We ran r2SCAN on an O atom (bonded to 2 In, 1 Ga and 1 Zn; 2.95 Å from the defect) at an O vacancy (charge +2; the missing O was bonded to 2 In and 2 Ga; nearest metals Ga at 2.2 Å, In at 2.3 Å, Ga at 2.3 Å, In at 2.7 Å and Zn at 3.0 Å) in amorphous InGaZnO4 (remark: not checked against measurements; a learned potential made the glass; includes a lasting rearrangement of the glass; without the cell's charged background, about 0.2 eV higher per unit of positive charge; with the core hole its sign may differ) and found that its initial-state ΔBE(O 1s) vs. the O mean in the defect-free film is 0.04 eV and its initial-state O 1s core-level binding energy shift relative to the same atom in the defect-free structure is 0.24 eV.